Simulation summary

monoclinic GeO₈SnSr₄ (C2/m) by DFT (PBEsol) → ρ 5.783 g/cm^3, nearest-neighbor distance averaged over all atoms 2.081 Å, lattice parameter a 12.42 Å, unit-cell edge length b 5.567 Å, unit-cell edge length c 5.564 Å, lattice angle β of the conventional cell 90.00 degrees
tetragonal CuIn₄Rh (I422) by DFT (PBEsol) → ρ 9.066 g/cm^3, nearest-neighbor distance averaged over all atoms 2.748 Å, lattice parameter a 6.538 Å, unit-cell edge length c 5.363 Å, average In-site bond length (15 nearest neighbors) 3.200 Å
HfCuGa5 (P4/mmm) by r2SCAN meta-GGA → ρ 8.450 g/cm^3, nearest-neighbor distance averaged over all atoms 2.598 Å, lattice parameter a 4.234 Å, average Cu-site bond length (8 nearest neighbors) 2.496 Å
monoclinic BaSnZn (C2/m) by DFT (PBEsol) → ρ 6.434 g/cm^3, nearest-neighbor distance averaged over all atoms 2.968 Å, lattice parameter a 11.48 Å, unit-cell edge length b 4.975 Å, unit-cell edge length c 8.088 Å, lattice angle β of the conventional cell 134.1 degrees
BaSrGa4 (P6/mmm) by r2SCAN meta-GGA → ρ 5.121 g/cm^3, nearest-neighbor distance averaged over all atoms 2.854 Å, lattice parameter a 4.348 Å, unit-cell edge length c 9.977 Å, average Ga-site bond length (3 nearest neighbors) 2.511 Å
cubic Cd₆HfO₈ (Fm-3m) by r2SCAN meta-GGA → ρ 7.875 g/cm^3, nearest-neighbor distance averaged over all atoms 2.231 Å, lattice parameter a 9.388 Å, average Cd-site bond length (6 nearest neighbors) 2.356 Å
BeCd2ZnTe4 (R3m) by r2SCAN meta-GGA → ρ 5.543 g/cm^3, nearest-neighbor distance averaged over all atoms 2.624 Å, lattice parameter a 4.388 Å, unit-cell edge length c 43.64 Å, average Be-site bond length (4 nearest neighbors) 2.578 Å
rhombohedral ordered Ge₀.₇₅Sn₀.₂₅ (R3m) by DFT (PBEsol) → ρ 5.431 g/cm^3, nearest-neighbor distance averaged over all atoms 2.507 Å, lattice parameter a 4.171 Å, unit-cell edge length c 20.49 Å, average Sn-site bond length (4 nearest neighbors) 2.608 Å
W2SO5 (P4mm) by r2SCAN meta-GGA → ρ 5.525 g/cm^3, nearest-neighbor distance averaged over all atoms 1.870 Å, lattice parameter a 5.186 Å, unit-cell edge length c 5.362 Å, avg. NN distance (O) 1.852 Å, avg. NN distance (S) 2.114 Å
orthorhombic CuMgPtZn₃ (Amm2) by r2SCAN meta-GGA → ρ 8.615 g/cm^3, nearest-neighbor distance averaged over all atoms 2.577 Å, average distance from Pt to its 6 nearest neighbors 2.575 Å, average distance from Cu to its 6 nearest neighbors 2.555 Å
rhombohedral MgP₃ (R-3m) by r2SCAN meta-GGA → ρ 2.468 g/cm^3, nearest-neighbor distance averaged over all atoms 2.294 Å, lattice parameter a 7.604 Å, unit-cell edge length c 9.453 Å, average Mg-site bond length (6 nearest neighbors) 2.726 Å
cubic potassium lithium sulphate (KLiSO₄) (F-43m) by HSE06 hybrid DFT → ρ 2.111 g/cm^3, nearest-neighbor distance averaged over all atoms 1.766 Å, lattice parameter a 7.646 Å, average K-site bond length (16 nearest neighbors) 3.235 Å [expt.: KLiSO4 (P63): density = 2.393 g/cm³]
monoclinic As₂CdMgP₂Sr₄ (Pm) by r2SCAN meta-GGA → ρ 4.112 g/cm^3, nearest-neighbor distance averaged over all atoms 2.790 Å, lattice parameter a 6.896 Å, unit-cell edge length b 4.500 Å, unit-cell edge length c 9.118 Å, lattice angle β of the conventional cell 93.97 degrees
Ga7AsSb6 (R3m) by r2SCAN meta-GGA → ρ 5.485 g/cm^3, nearest-neighbor distance averaged over all atoms 2.609 Å, lattice parameter a 4.294 Å, unit-cell edge length c 73.57 Å, average Ga-site bond length (4 nearest neighbors) 2.629 Å
HfAu3S4 (P-43m) by r2SCAN meta-GGA → ρ 7.029 g/cm^3, nearest-neighbor distance averaged over all atoms 2.463 Å, lattice parameter a 5.963 Å, average Au-site bond length (4 nearest neighbors) 2.533 Å
tetragonal Ag₂O₄PTl (I-42m) by HSE06 hybrid DFT → ρ 6.995 g/cm^3, nearest-neighbor distance averaged over all atoms 1.925 Å, lattice parameter a 5.720 Å, unit-cell edge length c 7.475 Å, average Ag-site bond length (4 nearest neighbors) 2.371 Å